DFT results

Formula; Space group; Case; Method; Remark; Result
RuAl; Pm-3m; Sc on Al's site; optB86b-vdW on r2SCAN geometries; not checked against measurements; dissolution energy of Sc with elemental bulk Sc and Al as reference states 0.20 eV
non-crystalline In-Zn oxide of metal composition In:Zn = 1:2; -; O atom (of those within 4 Å) whose 1s level changes most at an O vacancy (charge +2); r2SCAN; "such values missed their lab check; a learned potential made the glass; some sites aren't minima in HSE06; some sites include a lasting rearrangement of the glass"; "average magnitude of C_Q = e²qQ/h for ¹⁷O across 31 sites 3.15 MHz; unsigned ¹⁷O QCC (C_Q), min. over 31 sites 1.29 MHz; ¹⁷O NMR quadrupolar coupling magnitude abs(C_Q), highest of 31 sites 5.54 MHz; standard deviation (1σ) of the magnitude of the ¹⁷O quadrupolar coupling constant C_Q over 31 sites 1.16 MHz; ¹⁷O NMR quadrupolar coupling magnitude abs(C_Q), averaged over the 3 sites with 2 O–In and 1 O–Zn bonds each 3.93 MHz; ¹⁷O NMR quadrupolar coupling magnitude abs(C_Q), averaged over the 8 sites with 2 O–In and 2 O–Zn bonds each 2.86 MHz"
otherwise bare InP(110); -; "reaction SH* → S* + H* (decomposition of an adsorbed fragment; the group's H moves to a surface P atom that is three or more bonds from its site, and its S atom bonds to a surface In atom that is two bonds from its site) at two bonded surface atoms (In-SH and P-H), 1.47 nm² surface cell"; rev-vdW-DF2//r2SCAN+rVV10; r2SCAN+rVV10 missed its lab check on barriers; "forward barrier from the beginning of the reaction path 0.50 eV; ΔE‡_rev (referenced to an intermediate) 0.07 eV"
low quartz (silicon dioxide); -; Hf–Zr defect pair (Hf_Si–Zr_Si), charge +1, spin 1/2, about C1 symmetry, nucleus: Zr with 6 O at 1.90 to 2.82 Å, part of the defect, 2.19 Å from the atom with the most spin; HSE06; the isotropic part lacks core polarization; axial hyperfine parameter b of ⁹¹Zr (defined by A∥ = a + 2b) -0.26 MHz
beta-Ga2O3; C2/m; Sr on Ga's site, charge 0, spin 1/2, on the Ga site with 6 O at a mean 2.00 Å, about C1 symmetry, nucleus: Sr with 7 O at 2.25 to 2.95 Å, part of the defect, 2.39 Å from the atom with the most spin; r2SCAN on HSE06 geometries; "a lower, rearranged state exists; the isotropic part lacks core polarization"; "isotropic ⁸⁷Sr hyperfine coupling constant -3.74 MHz; axial part (A∥ − A_iso)/2 of the ⁸⁷Sr hyperfine interaction -5.39 MHz"
[Hf(C₂H₂O₃)(OH)₄]2− in water; -; "octahedral, singlet, ligand bound by 1 alcohol O and 1 carboxyl O; ligand, in any protonation state: glycolate"; B3LYP-D4/C-PCM with 12 explicit outer waters; -; "mean interatomic distance from Hf to the ligand's alcoholic O 2.126 angstrom; ⟨r(Hf–O_carboxyl)⟩ 2.224 angstrom; mean Hf–O(hydroxido) bond length 2.090 angstrom; count of donated hydrogen bonds to outer-sphere water 3; hydrogen-bond number N_HB (donor: outer waters, acceptor: solute) 10"
cluster of 2 indium atoms on a bare (101̄0)-oriented wurtzite ZnO substrate; -; lowest-energy structure found, unreacted with the surface; HSE06+D3(BJ)//r2SCAN+rVV10; "the same calculation in r2SCAN+rVV10 missed its lab check; the program warned about an electronic state"; "binding energy per atom relative to isolated adatoms (positive = bound) 0.10 eV; detachment energy of one atom to an isolated adatom 0.19 eV"
a bilayer of PtSSe (Se-Pt-S from the bottom) on H-MoTe2 in AbA BcA stacking; -; sites lettered from the bottom, anions in capitals, strained to a common lattice; optB86b-vdW; not checked against measurements; "electrostatic potential step Δφ across the slab (vacuum above minus below) -958.1 mV; wavenumber of the rigid-layer shear mode 17.2 cm^-1; interlayer breathing frequency ω_LB in the rigid-layer model 24.9 cm^-1"
interstitial H in amorphous In-Sn-Zn-O with an In:Sn:Zn atomic ratio of 1:1:1; -; in the -1 charge state, where hydrogen bonds to zinc at 1.76 Å and indium at 1.83 and 2.45 Å and sits 2.45 Å from the nearest oxygen; r2SCAN; "a learned potential made the glass; this method's wavenumbers just missed their lab check"; "top harmonic frequency among the H vibrations 1710 cm^-1; net charge on H by Bader partitioning -0.47 e"
Al₃As₄In; P4̄3m; substitutional W impurity at the In site (W_In), atomically ordered alloy, growth limit most favourable to defect formation, tungsten and indium chemical potentials of 0 and -0.62 eV, respectively, measured from the elements; r2SCAN with HSE06 band edges; "an unsure finite-size correction; not checked against measurements"; energy of formation for net charge -3 with the electron chemical potential at the VBM 10.10 eV
B diffusion along the Σ5 (210)[001] symmetric tilt grain boundary in fcc Ir; -; -; RPBE; the same calculation in r2SCAN missed its lab check; "migration activation energy E_m of the B interstitial along [001] 1.46 eV; migration activation energy E_m of the B interstitial along [12̄0] 1.89 eV"
rhombohedral BaTiO3; R3m; Ir on Ti's site; r2SCAN with HSE06 band edges; "the carriers may be the host's own; a charge may not be stable"; most positive stable charge 5 e
reaction iPr-dad* → CH3CH(CH3)NCHCH* + CH3CH(CH3)N* on Al-terminated NiAl(100); -; iPr-dad: 1,4-diisopropyl-1,4-diazabutadiene; harmonic transition-state theory on optB88-vdW//rev-vdW-DF2; the same calculation in rev-vdW-DF2 missed its lab check on barriers; "log10 of the forward rate coefficient in s⁻¹ at 200 °C 7.5; log10 of the forward rate coefficient in s⁻¹ at 300 °C 8.6; log10 of the forward rate coefficient in s⁻¹ at 400 °C 9.3; common logarithm of the rate constant of the back reaction in s⁻¹ per site, at 300 °C and unit coverages -0.1; log10 of the reactive sticking coefficient at 300 °C 0.0"
(101̄0)-oriented GaN with one Ga–NH₂ bond per surface Ga and one N–H bond per surface N; -; etch step *Ga + *NH2 + HF(g) + H2O(g) → *Ga-F + H2O(g) + NH3(g) (HF turning NH2 into NH3, with H2O as the proton's relay), 0.99 nm² surface cell; RPBE//r2SCAN+rVV10; not checked against measurements; "activation energy relative to an intermediate 0.56 eV; energy of the transition state with respect to the infinitely separated reactants -0.28 eV; activation energy E_a of the reverse reaction from an intermediate 0.20 eV"
cyclo[CH₂CH₂CH₂CH₂CH₂CH₂CH₂CH₂]* → cyclo[CH₂CH₂CH₂CH₂CH₂CH₂CH₂CH]* + H* on Al/Cu-terminated θ-CuAl₂(101); -; -; harmonic transition-state theory on r2SCAN+rVV10//rev-vdW-DF2; the same calculation in rev-vdW-DF2 missed its lab check on barriers; "log10 of the forward rate coefficient in s⁻¹ at 200 °C -1.5; log10 of the forward rate coefficient in s⁻¹ at 300 °C 0.9; log10 of the forward rate coefficient in s⁻¹ at 400 °C 2.6; common logarithm of the rate constant of the back reaction in s⁻¹ per site, at 300 °C and unit coverages 0.0; log10 of the reactive sticking coefficient at 300 °C -11.3"
aluminum nitride; -; B–Li defect pair (B_Al–Li_Al), charge 0, spin 1, about C1 symmetry, nucleus: Li with 4 N at 1.89 to 2.33 Å, part of the defect, 2.33 Å from the atom with the most spin; r2SCAN on HSE06 geometries; -; "⁷Li Fermi contact coupling A_iso -7.89 MHz; anisotropic ⁷Li hyperfine constant b (A∥ = a + 2b) -1.20 MHz; C_Q(⁷Li) 0.41 MHz; Voronoi spin population of the atom 0.054 electrons"
gas-phase ligand-exchange reaction Rh(CH₂CHCH₂)₃ + GeH₄ → RhH(CH₂CHCH₂)₂ + GeH₃CH₂CHCH₂; -; -; ωB97M-V//ωB97X-D3(BJ); "not checked against measurements; part of the path wasn't followed, so the barrier may be higher"; ΔH‡ (298 K, singlet path, vs. separated reactants) 92.4 kJ mol⁻¹
a Ge dangling bond (backed by three Si) near the interface of SiO2 on relaxed Si0.75Ge0.25(001); -; 0.5 Å into the Si0.75Ge0.25 from interface 2, total charge 0, reaction: Ge• + H2O → Ge-OH + H; HISS; "one path at one site in one model; the released atom ends up bonded, not free; not checked against measurements"; "energy of the initial state with respect to the neutral dangling bond plus free H₂O -0.13 eV; energy of the transition state with respect to the neutral dangling bond plus free H₂O 1.95 eV"
Si2N2O; Cmc21; C on N's site next to a vacancy of N, in the lowest form on its migration path; r2SCAN; "a rival form or path lies close; not checked against measurements"; "algebraically smallest eigenvalue of P_ij, the elastic dipole tensor, in the 0 charge state (positive if the crystal expands) -5.7 eV; second-largest principal component of the elastic dipole tensor for charge state 0 (positive if the defect expands the lattice) 1.4 eV; largest principal value of the elastic dipole tensor in charge state 0 (positive for lattice expansion) 8.4 eV"
interstitial C near the interface of Si4O5N2 on Si(001); -; 0.7 Å into the Si from interface 2, bonded to 1 H + 3 Si at charge +2, bonded to 3 Si at charge -2; r2SCAN; "one site in one model; the defect moves or rebonds away from this site; the same calculation in HSE06 missed its lab check"; (+1/0) charge transition level above the Si VBM 0.00 eV
vacancy-compensated Ag-doped Hf₀.₅Zr₀.₅O₂ in the antipolar Pbca structure, 6.25% Ag on cation sites, 4.69% V_O on O sites; -; fully relaxed, single Hf₁₅Zr₁₅Ag₂O₆₁ SQS; r2SCAN+rVV10; -; "ECN of Ag 5.2; mean Ag bond length 2.429 angstrom; ECN of Hf 6.6; mean Hf bond length 2.121 angstrom; ECN of Zr 6.5; mean Zr bond length 2.136 angstrom"
bixbyite indium sesquioxide; -; substitutional Te impurity at the O site (Te_O), N↑ − N↓ equivalent to 0 μB at q = +2 and 1 μB at q = +1; r2SCAN; one charge is never the lowest (negative U); "mass-weighted atomic displacement between the relaxed +2 and +1 charge states 3.97 amu^½ Å; maximum atomic displacement between charge states +2 and +1 0.19 angstrom"
reaction ScCp3* → ScCp2* + (Cp)* on Sc/Si-terminated ScSi(010) (axes c < a < b); -; -; r2SCAN+rVV10//rev-vdW-DF2; "the same calculation in rev-vdW-DF2 missed its lab check; only an estimate, as no saddle converged"; transition-state level on the energy profile, with the gas-phase reactant as zero -1.91 eV
F-terminated Si(100)-(2×1) (one F per dimer atom); -; "surface Si atom (bonded to F and 2 Si, and to C of the adsorbate; 1.4 Å below the adsorbate-free surface's top heavy atom) beside reacted HCOOH (inserted into a surface Si-Si bond), areal coverage of 0.85 per square nanometer"; HSE06 ΔSCF on r2SCAN+rVV10 geometries; other products may be lower; "binding energy E_b of the silicon 2p3/2 level with respect to the vacuum level of the surface without adsorbates (calibrated to one measured line) 107.09 eV; XPS chemical shift of Si 2p3/2 from the substrate component 1.37 eV"